Relaxed structures from a DFT study of the aqueous cleavage of the Si-C bond of SiH-CH2 at a corner of the cage Si4(CH2)6, whose other corners bear H (a cluster model of SiC) by HF2⁻; 3 further explicit waters

They can include metastable forms and fragments. Learned potentials proposed many of the starting structures.

The reactants' complex (6 C, 2 F, 23 H, 3 O and 4 Si atoms, charge -1, singlet), relaxed in B3LYP-D4 in a continuum of water:
38
pbc="F F F"
C 1.455 -1.652 0.274
Si 1.337 -0.006 1.172
C 0.716 -0.323 2.918
Si -0.964 -1.163 2.903
C -0.805 -2.792 1.979
Si -0.211 -2.52 0.218
C -1.446 -1.405 -0.655
Si -1.601 0.251 0.22
C 0.085 1.072 0.282
C -2.179 -0.064 1.98
F -0.147 3.976 -2.052
F 2.001 3.821 -1.29
O 3.13 1.469 -2.119
O -1.087 1.809 -3.226
O 1.017 0.048 -3.298
H 1.823 -1.486 -0.754
H 2.189 -2.3 0.785
H 2.671 0.664 1.214
H 1.44 -0.959 3.459
H 0.646 0.635 3.464
H -1.441 -1.402 4.299
H -0.095 -3.448 2.512
H -1.782 -3.306 1.963
H -0.092 -3.826 -0.498
H -2.433 -1.9 -0.678
H -1.135 -1.244 -1.702
H -2.575 1.122 -0.507
H 0.001 2.046 0.796
H 0.435 1.269 -0.744
H -3.173 -0.545 1.964
H -2.284 0.898 2.513
H 0.951 3.898 -1.657
H 2.726 2.307 -1.806
H 2.386 0.971 -2.524
H -0.758 2.624 -2.766
H -1.848 1.517 -2.701
H 0.224 0.639 -3.235
H 0.824 -0.692 -2.704

The products' complex (6 C, 2 F, 23 H, 3 O and 4 Si atoms, charge -1, singlet), relaxed in B3LYP-D4 in a continuum of water:
38
pbc="F F F"
C 2.029 -1.442 -1.405
Si 0.181 -1.431 -1.08
C -0.11 -1.849 0.721
Si 0.819 -0.819 1.987
C 2.599 -0.549 1.448
Si 2.894 -0.148 -0.358
C 2.238 1.548 -0.86
Si 0.396 1.749 -0.9
C -0.483 0.262 -1.567
C 0.743 -1.605 3.683
F -3.685 1.378 -0.626
F 0.041 3.01 -1.912
O -2.765 0.899 1.747
O -4.091 -0.895 -1.794
O -2.921 3.327 -2.163
H 2.439 -2.439 -1.167
H 2.222 -1.247 -2.475
H -0.509 -2.445 -1.932
H -1.19 -1.814 0.95
H 0.209 -2.9 0.857
H 0.159 0.518 2.063
H 3.057 0.225 2.089
H 3.145 -1.49 1.652
H 4.363 -0.154 -0.622
H 2.599 1.71 -1.895
H 2.693 2.336 -0.235
H -0.149 2.2 0.398
H -0.386 0.312 -2.668
H -1.558 0.343 -1.335
H -0.302 -1.733 4.012
H 1.221 -2.599 3.665
H -1.951 3.31 -2.171
H -3.082 1.096 0.82
H -1.798 0.94 1.701
H -3.914 -0.016 -1.353
H -3.231 -1.175 -2.14
H 1.266 -0.986 4.43
H -3.188 2.573 -1.566
